rhodium metal in Fm$\bar{3}$m, no. 225, (111) cleavage with Re replacing Rh atoms at the fracture plane, 1 Re per 4 primitive in-plane unit cells (planar density 4.0 × 10¹⁴ cm⁻²), electrically neutral cell, cleaved between layers initially 2.19 Å apart, Re on the relaxed fracture surface | DFT (r2SCAN) (remark: r2SCAN probably overstates the clean faces' magnetism) | Bader charge of Re: 0.47 e | shortest Re-Rh distance: 2.555 Å | height of Re above the outermost host atom: -0.13 Å